formula	symmetry	theory	result
N3 P1 Zr1	C2/c, No. 15	r2SCAN	m_e* 0.92 m_0
Mg1 Si1	P2₁/m, No. 11	r2SCAN	nearest-neighbour spacing d(Si–Si) 2.36 Å; shortest Mg–Si bond length 2.69 Å
Al4 Au3 Rh1 Y2	P4̄m2, No. 115	r2SCAN	principal component of the electric field gradient at the yttrium site 3.32 ×10²¹ V/m²; EFG asymmetry (Y) 0.39; principal component of the electric field gradient at the rhodium site -4.50 ×10²¹ V/m²; EFG asymmetry (Rh) 0.00
Mg1 Pd1 Si2 Sr1	I4̄m2, No. 119	r2SCAN	reflectance dip wavelength 740 nm; dip reflectivity R_dip 37 %